MACE-MPA-0 (machine-learned potential) run on Ni (space group No. 225), Zn_Ni center, on 1 of 27 sublattice sites finished: substitution energy E_sub = -0.40 eV
GGA-PBEsol run on Th2Sn3Bi3 (space group No. 166), Sb_Sn center, on 1 of 12 sublattice sites finished: substitution energy E_sub = -0.02 eV
DFT-LDA run on Y2CdS4 (space group No. 141), Bi_Cd center, on 1 of 4 sublattice sites finished: substitution energy E_sub = 1.80 eV
optB88-vdW run on Nb2SSe3 (space group No. 156), N_S center, on 1 of 4 sublattice sites (remark: doubtful: it includes the strain energy of another functional's geometry) finished: substitution energy E_sub = 1.34 eV
RPBE+D3 run on Si5GeN8 (space group No. 6), O_N center (site 3 of 8), on 1 of 16 sublattice sites (remark: doubtful: it includes the strain energy of another functional's geometry) finished: substitution energy E_sub = 0.19 eV
MACE-MPA-0 (machine-learned potential) run on CoS2 (space group No. 205), Cl_S center, on 1 of 16 sublattice sites finished: substitution energy E_sub = 0.18 eV
vdW-DF-cx run on LaYNb2O8 (space group C2), Ti substituting for Nb (site 2 of 2), 1 in 4 (remark: doubtful: it includes the strain energy of another functional's geometry) finished: substitution energy E_sub = 1.41 eV
GGA-PBEsol run on NaSnSb (space group P63mc), Se substituting for Sb, 1 in 8 (remark: doubtful) finished: substitution energy E_sub = -0.58 eV
SevenNet-l3i5 (machine-learned potential) run on Sn3Ge2SiN8 (space group No. 44), Ga_Ge center, on 1 of 4 sublattice sites finished: substitution energy E_sub = -0.43 eV
vdW-DF run on B3Al2P5 (space group Cm), Zn substituting for Al (site 1 of 2), 1 in 6 (remark: doubtful: it includes the strain energy of another functional's geometry) finished: substitution energy E_sub = 1.22 eV
r²SCAN run on Ga4N3P (space group No. 156), Si_P center, on 1 of 4 sublattice sites (remark: doubtful: it includes the strain energy of another functional's geometry) finished: substitution energy E_sub = 1.41 eV
GGA-PBE run on AlInN2 (space group No. 8), C_N center (site 4 of 4), on 1 of 16 sublattice sites finished: substitution energy E_sub = 3.41 eV
MACE-MPA-0 (machine-learned potential) run on Al4P3As (space group No. 115), Ge_P center (site 2 of 2), 1-in-12 doping, with +1.5% equibiaxial strain parallel to (001) finished: substitution energy E_sub = 1.86 eV
PBE+D3(BJ) run on rhombohedral SbI3 (space group R-3), Ge substituting for Sb, under -0.5% of biaxial strain in the (0001) plane, 1 in 8 finished: substitution energy E_sub = 0.68 eV
GGA-PBE run on cubic Laves phase CaNi2, Hf_Ca center, on 1 of 8 sublattice sites (remark: doubtful: it includes the strain energy of another functional's geometry) finished: substitution energy E_sub = -0.80 eV
PET-OMat-S (machine-learned potential) run on Si4GeC3 (space group No. 215), Sb_Si center, on 1 of 16 sublattice sites finished: substitution energy E_sub = 2.36 eV
MACE-MPA-0 (machine-learned potential) run on ZrSnSe4 (space group P2/m), Bi substituting for Se (next to 2 Sn and 1 Zr), 1 in 16 (remark: doubtful: it includes the strain energy of another functional's geometry) finished: substitution energy E_sub = 1.01 eV
optB88-vdW run on W4MoN5 (space group No. 187), B_N center (site 1 of 3), on 1 of 20 sublattice sites (remark: doubtful: it includes the strain energy of another functional's geometry) finished: substitution energy E_sub = -0.74 eV
GGA-PBEsol run on Ga2InP3 (space group P3m1), Si substituting for Ga (site 1 of 2), 1 in 8 finished: substitution energy E_sub = 1.18 eV
GGA-PBEsol run on Mg3ZnS4 (space group No. 221), Ag_Zn center, on 1 of 4 sublattice sites finished: substitution energy E_sub = 1.26 eV
GGA-PBEsol run on NaLiHg (space group No. 187), Cu_Li center, on 1 of 12 sublattice sites (remark: doubtful: it includes the strain energy of another functional's geometry) finished: substitution energy E_sub = 0.71 eV
r²SCAN run on In4AlSb5 (space group Cm), Ge substituting for In (site 1 of 4), 1 in 12 (remark: doubtful) finished: substitution energy E_sub = 1.18 eV
PET-OMat-S (machine-learned potential) run on YNi2B2C (space group No. 139), La_Y center, on 1 of 5 sublattice sites finished: substitution energy E_sub = 0.62 eV
PET-OMat-S+D3(BJ) (machine-learned potential) run on BeI2 (space group No. 15), Li_Be center, on 1 of 10 sublattice sites (remark: doubtful: it relaxed to a cell whose proportions differ from the given one's by over 8%) finished: substitution energy E_sub = -0.73 eV
MACE-MPA-0+D3(BJ) (machine-learned potential) run on Se (space group No. 152), Bi_Se center, on 1 of 27 sublattice sites (remark: doubtful: it relaxed to a cell whose proportions differ from the given one's by over 8%) finished: substitution energy E_sub = -0.24 eV
SevenNet-l3i5 (machine-learned potential) run on Mg5ZnO6 (space group C2/m), F substituting for O (next to 5 Mg and 1 Zn), 1 in 12 finished: substitution energy E_sub = 1.24 eV
PET-OMat-S (machine-learned potential) run on In4Al4P4Sb3As (space group R3m), Mg substituting for In (next to 3 P and 1 Sb), 1 in 8 finished: substitution energy E_sub = -0.23 eV
PBE+D3 run on wurtzite SiC, Ga_Si center, 1-in-18 doping, with -0.75% equibiaxial strain parallel to (0001) (remark: doubtful: it includes the strain energy of another functional's geometry) finished: substitution energy E_sub = 2.61 eV
DFT-LDA run on vacancy-ordered double perovskite K2PtBr6 (space group No. 225), S_Br center, on 1 of 24 sublattice sites finished: substitution energy E_sub = 2.07 eV
PW91 run on ZrNbO4 (space group No. 115), P_O center (next to 2 Nb), on 1 of 16 sublattice sites (remark: doubtful: it includes the strain energy of another functional's geometry) finished: substitution energy E_sub = 5.28 eV
PBE+D3(BJ) run on WMoS2Se2 (space group No. 156), I_Se center (site 1 of 4), on 1 of 12 sublattice sites finished: substitution energy E_sub = 1.44 eV
MACE-MPA-0 (machine-learned potential) run on zinc-blende SiGe (space group F-43m), P substituting for Si, 1 in 16 finished: substitution energy E_sub = -0.09 eV